Simulation summary

- GaSc2SbSeTe5 in #6: SevenNet-0 (machine-learned potential) formation energy from the elements -0.78 eV per atom